Crystal & Space group & System & Theory & Remark & Largest local spin magnetic moment μ$_{spin}$ [μB] \\
\hline
cubic NbCrBa$_2$O$_6$ & Fm-3m & - & LAK & not the ground state & 2.790 \\
VGaF6 & R-3 & on the lattice of NiGaF6 & GGA-PBEsol & - & 1.605 \\